First-principles data

r2SCAN+rVV10 shifted to the HSE06 gap gives C6H5BrN2O2 (space group Pna21) an optical absorption edge at 1 μm⁻¹ (direct transitions only) of 2.84 eV, a theoretical absorption threshold measured from the band-gap energy of 0.00 eV, an optical absorption edge at 10 μm⁻¹ (direct transitions only) of 2.87 eV, a coefficient of direct absorption for 589 nm light of 0.00 per μm and an ideal PCE at 0.5 μm absorber thickness (direct transitions only) of 6.3 %.

r2SCAN shifted to the HSE06 gap gives Ba6ZnRu2O12 (space group C2/m) an optical absorption edge at 1 μm⁻¹ (direct transitions only) of 2.87 eV, a theoretical absorption threshold measured from the band-gap energy of 0.12 eV, an optical absorption edge at 10 μm⁻¹ (direct transitions only) of 2.92 eV, a coefficient of direct absorption for 589 nm light of 0.00 per μm and an ideal PCE at 0.5 μm absorber thickness (direct transitions only) of 6.2 %.

r2SCAN shifted to the HSE06 gap gives monoclinic Y(CN2)F (space group P2_1/m) an optical absorption edge at 1 μm⁻¹ (direct transitions only) of 4.81 eV, a theoretical absorption threshold measured from the band-gap energy of 0.25 eV, an optical absorption edge at 10 μm⁻¹ (direct transitions only) of 5.45 eV, a coefficient of direct absorption for 589 nm light of 0.00 per μm and an ideal PCE at 0.5 μm absorber thickness (direct transitions only) of 0.0 %.

r2SCAN shifted to the HSE06 gap predicts that Na2Cd3(P2O7)2 (space group P-1) has an optical absorption edge at 1 μm⁻¹ (direct transitions only) of 6.14 eV, a theoretical absorption threshold measured from the band-gap energy of 1.01 eV, an optical absorption edge at 10 μm⁻¹ (direct transitions only) of 6.95 eV, a coefficient of direct absorption for 589 nm light of 0.00 per μm and an ideal PCE at 0.5 μm absorber thickness (direct transitions only) of 0.0 %.

r2SCAN+rVV10 shifted to the HSE06 gap predicts that trigonal BSeF (space group P3m1) has an optical absorption edge at 1 μm⁻¹ (direct transitions only) of 5.08 eV, a theoretical absorption threshold measured from the band-gap energy of 1.03 eV, an optical absorption edge at 10 μm⁻¹ (direct transitions only) of 5.15 eV, a coefficient of direct absorption for 589 nm light of 0.00 per μm and an ideal PCE at 0.5 μm absorber thickness (direct transitions only) of 0.0 %.

r2SCAN shifted to the HSE06 gap+SOC predicts that tetragonal Cs2TlCa2F7 (space group I4/mmm) has an optical absorption edge at 1 μm⁻¹ (direct transitions only) of 6.01 eV, a theoretical absorption threshold measured from the band-gap energy of 0.00 eV, an optical absorption edge at 10 μm⁻¹ (direct transitions only) of 6.08 eV, a coefficient of direct absorption for 589 nm light of 0.00 per μm and an ideal PCE at 0.5 μm absorber thickness (direct transitions only) of 0.0 %.

r2SCAN+rVV10 shifted to the HSE06 gap gives triclinic C10H14Cd2Cl4CuN4O8 (space group P-1) an optical absorption edge at 1 μm⁻¹ (direct transitions only) of 4.84 eV, a theoretical absorption threshold measured from the band-gap energy of 0.99 eV, an optical absorption edge at 10 μm⁻¹ (direct transitions only) of 5.38 eV, a coefficient of direct absorption for 589 nm light of 0.00 per μm and an ideal PCE at 0.5 μm absorber thickness (direct transitions only) of 0.0 %.

r2SCAN shifted to the HSE06 gap predicts that tetragonal Rb2TlNpO6 (space group I4/mmm) has an optical absorption edge at 1 μm⁻¹ (direct transitions only) of 3.88 eV, a theoretical absorption threshold measured from the band-gap energy of 0.85 eV, an optical absorption edge at 10 μm⁻¹ (direct transitions only) of 4.07 eV, a coefficient of direct absorption for 589 nm light of 0.00 per μm and an ideal PCE at 0.5 μm absorber thickness (direct transitions only) of 0.4 %.

r2SCAN+rVV10 shifted to the HSE06 gap gives triclinic C11H14N4O5 (space group P-1) an optical absorption edge at 1 μm⁻¹ (direct transitions only) of 4.39 eV, a theoretical absorption threshold measured from the band-gap energy of 0.07 eV, an optical absorption edge at 10 μm⁻¹ (direct transitions only) of 4.40 eV, a coefficient of direct absorption for 589 nm light of 0.00 per μm and an ideal PCE at 0.5 μm absorber thickness (direct transitions only) of 0.0 %.

r2SCAN shifted to the HSE06 gap predicts that Ba3Gd(BO3)3 (space group R-3) has an optical absorption edge at 1 μm⁻¹ (direct transitions only) of 6.55 eV, a theoretical absorption threshold measured from the band-gap energy of 0.24 eV, an optical absorption edge at 10 μm⁻¹ (direct transitions only) of 7.69 eV, a coefficient of direct absorption for 589 nm light of 0.00 per μm and an ideal PCE at 0.5 μm absorber thickness (direct transitions only) of 0.0 %.

r2SCAN shifted to the HSE06 gap gives triclinic KAg2BiF8 (space group P-1) an optical absorption edge at 1 μm⁻¹ (direct transitions only) of 2.80 eV, a theoretical absorption threshold measured from the band-gap energy of 0.10 eV, an optical absorption edge at 10 μm⁻¹ (direct transitions only) of 2.82 eV, a coefficient of direct absorption for 589 nm light of 0.00 per μm and an ideal PCE at 0.5 μm absorber thickness (direct transitions only) of 4.9 %.

r2SCAN+rVV10 shifted to the HSE06 gap predicts that monoclinic C16H14F3N5O (space group P2_1) has an optical absorption edge at 1 μm⁻¹ (direct transitions only) of 4.50 eV, a theoretical absorption threshold measured from the band-gap energy of 0.03 eV, an optical absorption edge at 10 μm⁻¹ (direct transitions only) of 4.52 eV, a coefficient of direct absorption for 589 nm light of 0.00 per μm and an ideal PCE at 0.5 μm absorber thickness (direct transitions only) of 0.0 %.

r2SCAN shifted to the HSE06 gap gives monoclinic Bi3InMo2O12 (space group C2/c) an optical absorption edge at 1 μm⁻¹ (direct transitions only) of 3.99 eV, a theoretical absorption threshold measured from the band-gap energy of 0.04 eV, an optical absorption edge at 10 μm⁻¹ (direct transitions only) of 4.04 eV, a coefficient of direct absorption for 589 nm light of 0.00 per μm and an ideal PCE at 0.5 μm absorber thickness (direct transitions only) of 0.0 %.

r2SCAN shifted to the HSE06 gap gives monoclinic LaTiO3Br (space group C2/m) an optical absorption edge at 1 μm⁻¹ (direct transitions only) of 4.57 eV, a theoretical absorption threshold measured from the band-gap energy of 0.00 eV, an optical absorption edge at 10 μm⁻¹ (direct transitions only) of 4.88 eV, a coefficient of direct absorption for 589 nm light of 0.00 per μm and an ideal PCE at 0.5 μm absorber thickness (direct transitions only) of 0.0 %.

r2SCAN shifted to the HSE06 gap predicts that monoclinic CuBeF5 (space group C2/c) has an optical absorption edge at 1 μm⁻¹ (direct transitions only) of 3.90 eV, a theoretical absorption threshold measured from the band-gap energy of 0.00 eV, an optical absorption edge at 10 μm⁻¹ (direct transitions only) of 3.96 eV, a coefficient of direct absorption for 589 nm light of 0.00 per μm and an ideal PCE at 0.5 μm absorber thickness (direct transitions only) of 0.1 %.

r2SCAN+rVV10 shifted to the HSE06 gap gives triclinic C11H12BrClN2O2 (space group P-1) an optical absorption edge at 1 μm⁻¹ (direct transitions only) of 3.97 eV, a theoretical absorption threshold measured from the band-gap energy of 0.11 eV, an optical absorption edge at 10 μm⁻¹ (direct transitions only) of 4.06 eV, a coefficient of direct absorption for 589 nm light of 0.00 per μm and an ideal PCE at 0.5 μm absorber thickness (direct transitions only) of 0.1 %.